DFT-PBEsol gives a neutral Pt vacancy (V$_{\mathrm{Pt}}$) in niggliite (PtSn) a net magnetic moment of the vacancy supercell relative to the pristine supercell of 0.00 μB. r2SCAN+rVV10 predicts that a neutral Cd vacancy (V$_{\mathrm{Cd}}$) in CdSiP$_2$ in I$\bar{4}$2d, No. 122 (remark: unsure) has a net magnetic moment of the vacancy supercell relative to the pristine supercell of 0.00 μB. r2SCAN+rVV10 gives a neutral Se vacancy in Sb4Se3S3 in P21/m a net magnetic moment of the vacancy supercell relative to the pristine supercell of 0.00 μB. DFT-r2SCAN gives a neutral O vacancy (V$_{\mathrm{O}}$) in Rb$_2$CdO$_2$ in Pbcn, No. 60 a net magnetic moment of the vacancy supercell relative to the pristine supercell of 0.00 μB. DFT-r2SCAN gives a neutral Te vacancy in stannite Cu2HgSnTe4 a net magnetic moment of the vacancy supercell relative to the pristine supercell of 0.00 μB. DFT-r2SCAN gives a neutral O vacancy (V$_{\mathrm{O}}$) in Cu$_3$RuO$_6$ in R$\bar{3}$, No. 148 a net magnetic moment of the vacancy supercell relative to the pristine supercell of -2.29 μB. DFT-r2SCAN gives a neutral La vacancy in NaLaOsH6 in F-43m a net magnetic moment of the vacancy supercell relative to the pristine supercell of 3 μB. DFT-r2SCAN gives a neutral S vacancy (V$_{\mathrm{S}}$) in GeSiS$_4$ in I$\bar{4}$, No. 82 a net magnetic moment of the vacancy supercell relative to the pristine supercell of 0.00 μB. DFT-r2SCAN gives a neutral S vacancy (V$_{\mathrm{S}}$) in Y$_{12}$Si$_5$S$_{28}$ in P3, No. 143 a net magnetic moment of the vacancy supercell relative to the pristine supercell of 0.00 μB. DFT-r2SCAN predicts that a neutral Cu vacancy (V$_{\mathrm{Cu}}$) in Cu$_3$Au$_4$Al in I4/mmm, No. 139 has a net magnetic moment of the vacancy supercell relative to the pristine supercell of 0.00 μB. DFT-r2SCAN predicts that a neutral Pd vacancy (V$_{\mathrm{Pd}}$) in SrPdCu in Imma, No. 74 has a net magnetic moment of the vacancy supercell relative to the pristine supercell of 0.00 μB. DFT-HSE06 predicts that a neutral O vacancy (V$_{\mathrm{O}}$) in Ga$_2$Al$_4$O$_9$ in P$\bar{3}$c1, No. 165 has a net magnetic moment of the vacancy supercell relative to the pristine supercell of 0.00 μB.